Calculated properties

DFT-r2SCAN run on La5Sc in P-62m, hexagonal finished: zz component of the Sc electric-field-gradient tensor in its principal axis system = -0.06 ×10²¹ V/m², magnitude of CQ(Sc) = 0.323 MHz, maximum scandium nuclear quadrupole resonance (NQR) frequency = 0.069 MHz
HSE06 + SOC run on CuInSeS in I212121, orthorhombic, holes finished: thermopower S with 1e+18 carriers/cm³ at 600 K = 666 uV/K, thermopower S with 1e+19 carriers/cm³ at 600 K = 468 uV/K, thermopower S with 1e+20 carriers/cm³ at 600 K = 278 uV/K, thermopower S with 1e+21 carriers/cm³ at 600 K = 118 uV/K
HSE06 + SOC run on L21 Fe2TiSi finished: intrinsic σ/τ at 900 K = 9.9e-05 ×10¹⁸ per Ω m s
DFT-r2SCAN run on YbIrGe3 in I4mm, tetragonal finished: zz component of the Ir electric-field-gradient tensor in its principal axis system = -4.91 ×10²¹ V/m², Ir quadrupolar asymmetry parameter ηQ = 0.00, magnitude of CQ(Ir) = 96.9 MHz, maximum iridium nuclear quadrupole resonance (NQR) frequency = 48.4 MHz
r²SCAN with HSE06 band edges run on AlGeO3 in P-31m, trigonal, chlorine substitutional on oxygen (ClO), Δμ at the growth limit of lowest defect ΔHf (remark: further charges may be stable) finished: formation energy in the +1 charge state with the Fermi level at the valence band maximum = -0.64 eV
HSE06 + SOC run on Cu2BeSiS4 in I-42m, electrons finished: maximum power factor per unit relaxation time (PF/τ) at 300 K = 24 ×10¹⁰ W/(m K² s), maximum power factor per unit relaxation time (PF/τ) at 600 K = 74 ×10¹⁰ W/(m K² s), maximum power factor per unit relaxation time (PF/τ) at 900 K = 120 ×10¹⁰ W/(m K² s)
DFT-r2SCAN run on SrIr4Ga2Ge4 in I-42m finished: magnitude of CQ(Ir) = 294 MHz, maximum iridium nuclear quadrupole resonance (NQR) frequency = 148 MHz
r²SCAN shifted to the HSE06 gap run on LiBa3RuIrO9 in P63mc, hexagonal finished: direct contribution to the absorption coefficient at 589 nm = 33 per μm
a learned potential run on amorphous Si16Sb8Se76 (remark: the network and its density may be an artifact of the potential) finished: ⟨r⟩ = 2.407
DFT-r2SCAN run on La2Rh2Ir3B4 in Fmmm, orthorhombic finished: Rh quadrupolar asymmetry parameter ηQ = 0.19
r²SCAN with HSE06 band edges run on SrWO4 in P4/nbm, tetragonal, niobium substitutional on tungsten (NbW), Δμ at the growth limit of lowest defect ΔHf finished: formation energy in the 0 charge state with the Fermi level at the valence band maximum = 1.89 eV, formation energy in the -1 charge state with the Fermi level at the valence band maximum = 3.37 eV
r²SCAN+rVV10 shifted to the HSE06 gap run on Ag2SeBr8 in P-1, triclinic finished: direct contribution to the absorption coefficient at 589 nm = 12 per μm
DFT-r2SCAN run on HgSiF6 in R-3 finished: zz component of the Hg electric-field-gradient tensor in its principal axis system = -0.31 ×10²¹ V/m², Hg quadrupolar asymmetry parameter ηQ = 0.00, magnitude of CQ(Hg) = 2.92 MHz, maximum mercury nuclear quadrupole resonance (NQR) frequency = 1.46 MHz, zz component of the Si electric-field-gradient tensor in its principal axis system = -0.075 ×10²¹ V/m²
DFT-r2SCAN run on TaNiPt in Ama2, orthorhombic finished: zz component of the Pt electric-field-gradient tensor in its principal axis system = -17.7 ×10²¹ V/m², Pt quadrupolar asymmetry parameter ηQ = 0.05
r²SCAN+rVV10 run on Rb2AuGaCl6 in P1, triclinic, 197Au Mössbauer parameters finished: quadrupole splitting ΔEQ of Au = -4.28 mm/s, zz component of the Au electric-field-gradient tensor in its principal axis system = -40.3 ×10²¹ V/m², Au quadrupolar asymmetry parameter ηQ = 0.05
r²SCAN + SOC run on GeVF4 in Pmn21 finished: magnetic anisotropy constant K = 0.014 MJ/m³, magnetocrystalline energy = 0.0074 meV per magnetic atom